Q: What does r2SCAN+rVV10 give for a neutral H interstitial in In5Al2PAs6 (Imm2) (28-atom cell, from the pure elements) (remark: doubtful: it includes the strain energy of another functional's geometry)?
A: The defect formation energy is 1.92 eV.

Q: What does HSE06 give for a neutral Ge-on-Si antisite (site 1 of 4) in Sn₃Si₄Ge₇ (Imm2, #44) (28-atom cell, from the pure elements) (remark: doubtful: it includes the strain energy of another functional's geometry)?
A: The defect formation energy is -0.08 eV.

Task: estimate the HSE06 result for the neutral Ga self-interstitial in GaBaP₂O₈ (P3̄, #147) (36-atom cell, from the pure elements) (remark: doubtful: it includes the strain energy of another functional's geometry).
Answer: defect formation energy -8.79 eV

Q: What does GGA-PBEsol give for a neutral Au-on-Y antisite in Ca-Y-Au compound Ca₂YAu₃ (Cmmm, #65) (24-atom cell, from the pure elements)?
A: The defect formation energy is 0.70 eV.

Q: What does PET-OMat-S (machine-learned potential) give for a neutral Ir vacancy defect (site 3 of 3) in Mn-Ir compound MnIr₇ (I4/mmm, #139) (32-atom cell, Ir-rich)?
A: The defect formation energy is 1.99 eV.

Task: estimate the r2SCAN+SOC result for a neutral La vacancy defect in Cu₄LaAsP₂ (P4/nmm, #129) (32-atom cell, from the pure elements) (remark: doubtful: it includes the strain energy of another functional's geometry).
Answer: defect formation energy 3.78 eV

Q: What does r2SCAN+SOC give for a neutral He interstitial in Y4Zn3In (R-3m) (32-atom cell, from the pure elements) (remark: doubtful: it includes the strain energy of another functional's geometry)?
A: The defect formation energy is 1.98 eV.

Task: estimate the r²SCAN result for a neutral Ni-on-As antisite (5-fold site) in yttrium nickel copper arsenide Y₂Ni₄CuAs₃ (P4̄m2, #115) (30-atom cell, from the pure elements).
Answer: defect formation energy 2.81 eV

Task: estimate the GGA-PBEsol result for a neutral Pd-on-Mg antisite in Mg-Sc-Pd compound Mg₂Sc₃Pd₃ (P6₃/mcm, #193) (32-atom cell, from the pure elements).
Answer: defect formation energy -0.48 eV

Task: estimate the SevenNet-0+D3(BJ) (machine-learned potential) result for a neutral Li vacancy defect in lithium mercury bromide Li₂HgBr₄ (P4̄2m, #111) (28-atom cell, from the pure elements).
Answer: defect formation energy 3.28 eV

Task: estimate the rVV10 result for a neutral S vacancy defect (site 2 of 4) in tantalum molybdenum sulfide TaMoS₄ (R3m, #160) (24-atom cell, from the pure elements).
Answer: defect formation energy 2.90 eV

Q: What does PET-OMat-S (machine-learned potential) give for a neutral N vacancy defect (site 5 of 8) in AlGa₂B₅N₈ (Pm, #6) (32-atom cell, from the pure elements)?
A: The defect formation energy is 5.46 eV.

Task: estimate the LDA result for a neutral Pb-on-Br antisite (site 2 of 3) in lead tin bromide Pb₂SnBr₆ (R3̄m, #166) (36-atom cell, from the pure elements).
Answer: defect formation energy 4.06 eV

Task: estimate the r²SCAN result for a neutral Si vacancy defect in ZnSiO₃ (Pnma, #62) (40-atom cell, from the pure elements) (remark: doubtful: the cells may differ in a second way, such as a distortion that only some of them made, so their differences needn't come from the stated change).
Answer: defect formation energy 12.80 eV

Q: What does WC give for a neutral Ga-on-Al antisite (site 5 of 5) in Al₅GaP₂As₄ (P3m1, #156) (48-atom cell, from the pure elements) (remark: doubtful: it includes the strain energy of another functional's geometry)?
A: The defect formation energy is 0.42 eV.

Task: estimate the PET-OMat-S (machine-learned potential) result for neutral Cu in an interstitial position in Cd₆SSe₂Te₃ (Pmm2, #25) (24-atom cell, from the pure elements).
Answer: defect formation energy 1.25 eV